Calculated properties

## rutile SnO2 [P42/mnm], Al-on-Sn substitution neighboring an Al-on-Sn substitution (Al(Sn)–Al(Sn)), charge -1, spin 1/2, about Cs symmetry, nucleus: Sn with 6 O at 2.05 to 2.11 Å, 3.55 Å from the atom with the most spin
HSE06 results
remark: the isotropic part lacks core polarization
¹¹⁹Sn isotropic hyperfine parameter: 12.8 MHz
axial component b of the tin-119 hyperfine tensor (A∥ = A_iso + 2b): -0.54 MHz